stack of nitrided SiO2 on Si(110), interface 1 by DFT-r2SCAN (remark: one small model of the interface; the same calculation in HSE06 missed its lab check) => ΔEV = EV(Si) − EV(a-SiO2) 2.91 eV, CB offset for electrons in silicon at the barrier of amorphous SiO2, EC(a-SiO2) − EC(Si) 2.70 eV
amorphous In-Zn-O with In:Zn = 1:5, In atom (bonded to 5 O; 2.97 Å from the defect) at interstitial H (charge -1; as H on metal; nearest metals Zn at 1.7 Å, Zn at 1.7 Å, In at 2.7 Å, In at 3.0 Å and Zn at 3.0 Å) by HSE06 on r2SCAN geometries (remark: such values missed their lab check, which had only other elements; a learned potential made the glass; usually not the lowest form at this charge) => ¹¹⁵In nuclear quadrupole coupling constant (C_Q) 262 MHz
formation of gas-phase Mn2(CO)10 from crystalline Mn2(CO)10, molecular crystal, space group C2/c, 2 formula units per primitive cell by rev-vdW-DF2 (remark: this method missed its lab check on differences between like compounds; probably too high, as the crystal has no thermal expansion or disorder) => S_gas − S_solid at 298 K and 1 bar 222 J/(mol K)
CaRh2P2 [No. 139], r2SCAN structure by HSE06 + Boltzmann transport with a constant mean free path (remark: the same calculation in r2SCAN missed its lab check; so anisotropic that a polycrystal's value can lie far from the mean) => ordinary Hall effect (OHE) coefficient in a weak a-axis magnetic field at 295 K (negative for electrons) 0.384 ×10⁻¹⁰ m³/C, initial slope dρ_H/dB of the ordinary Hall resistivity at 295 K for B ∥ c (negative if electron-like) 1.95 ×10⁻¹⁰ m³/C, ordinary RH at 295 K (low-field limit, directional average, negative if electron-like) 0.905 ×10⁻¹⁰ m³/C
gaseous InH2(NMe2), name: (dimethylamido)dihydridoindium by ωB97M-V without VV10//ωB97X-D3(BJ) (remark: not checked against measurements) => static isotropic electronic polarizability α_iso 11.3 Å3
bare molybdenum(110), MoCl5 adsorbed on a full inhibitor layer of butylamine (bound by BuNH2 → C4H10N* + ½ H2; 5.9 per nm²), less one molecule per cell,, 1.54 nm² cell by transition-state theory on optB88-vdW//r2SCAN+rVV10 (remark: not checked against measurements; it binds more strongly between the inhibitors; the adsorbed precursor is ionized, so this holds only at about one per cell; with estimated vibrations) => Arrhenius E_des for intact molecular desorption at 400 °C 1.69 eV, log10 k_des (k_des in s⁻¹) for desorption of the intact molecule at 250 °C 0.6, log10 k_des (k_des in s⁻¹) for desorption of the intact molecule at 400 °C 4.2, log10 k_des (k_des in s⁻¹) for desorption of the intact molecule at 550 °C 6.5
fluorinated m-HfO2(-111) with 18.3 F/nm², reaction Hf* + CO(g) → Hf(CO)* at a top Hf atom (originally bonded to already come out onto the surface, 6.3 Å from its site, and has 6 F), in a rebuilt form of the surface, 1.31 nm² cell by HSE06-D3(BJ)//r2SCAN+rVV10 (remark: not checked against measurements; a state may be metastable; the surface has many rebuilt forms, and lower ones may exist; the surface is metastable, as it has a lower form) => reaction energy ΔE for taking up the ligand -0.13 eV
P42/nmc tetragonal Hf0.5Zr0.5O2 containing 12.5% aluminum and 12.5% tantalum on the metal sites, stress-free, one quasi-random Hf12Zr12Al4Ta4O64 cell by DFT-PBEsol (remark: the same calculation in r2SCAN+rVV10 missed its lab check; the tetragonal cell is distorted, and is tetragonal only on average) => mean static dielectric constant at fixed strain 26.0, smallest principal component of the clamped static dielectric tensor 17.7, intermediate principal static dielectric constant at constant strain 26.0, largest principal static εr at constant strain 34.2